First-principles data

| formula | space group | theory | surface energy [J/m²] |
|---|---|---|---|
| Sc5Zr5Ga6(120) | Amm2 | r²SCAN | 1.67 |
| Hf3MnFe8(0001) | R3m | r²SCAN | 2.38 |